DFT results

Formula  Space group  Functional  Atomic volume [Å³ per atom]
Ni2AlAs  Pmc2_1  PET-OMat-S (machine-learned potential)  13